First-principles data

wurtzite ZnO containing 8.33 at.% cadmium relative to total cations ((0001) film, -1% biaxial strain, one Zn44Cd4O48 SQS) was studied in DFT (r2SCAN) (remark: not checked against measurements), where its c-axis longitudinal acoustic velocity with piezoelectric stiffening equals 6.43 km/s.
Within hybrid DFT (HSE06), GaN (wurtzite), Be content 4.17% and Ge content 4.17% of cation sites (cell and ions relaxed to zero stress, single Ga44Be2Ge2N48 SQS cell) (remark: not checked against measurements) is found to have a c-axis longitudinal acoustic velocity with piezoelectric stiffening of 8.22 km/s.
wurtzite GaN containing 33.3 at.% neodymium relative to total cations (cell and ions relaxed to zero stress, single Ga32Nd16N48 SQS cell) was studied in hybrid DFT (HSE06) (remark: not checked against measurements), where its c-axis longitudinal acoustic velocity with piezoelectric stiffening equals 6.02 km/s.
Within hybrid DFT (HSE06), wurtzite Al0.67Sc0.33N with As on 8.33% of the anion sites (stress-free, one quasi-random Al32Sc16N44As4 cell) is found to have a c-axis longitudinal acoustic velocity with piezoelectric stiffening of 8.79 km/s.
Within DFT (PBEsol), wurtzite ZnO containing 8.33 at.% beryllium relative to total cations ((0001) film, +3% biaxial strain, one Zn44Be4O48 SQS) (remark: not checked against measurements) is found to have a c-axis longitudinal acoustic velocity with piezoelectric stiffening of 6.04 km/s.
Within hybrid DFT (HSE06), GaN (wurtzite), Li content 4.17% and Ta content 4.17% of cation sites (cell and ions relaxed to zero stress, single Ga44Li2Ta2N48 SQS cell) (remark: not checked against measurements) is found to have a c-axis longitudinal acoustic velocity with piezoelectric stiffening of 7.66 km/s.
Within r²SCAN+rVV10, GaN (wurtzite), Li content 8.33% and Ti content 16.7% of cation sites (cell and ions relaxed to zero stress, single Ga36Ti8Li4N48 SQS cell) (remark: not checked against measurements) is found to have a c-axis longitudinal acoustic velocity with piezoelectric stiffening of 7.57 km/s.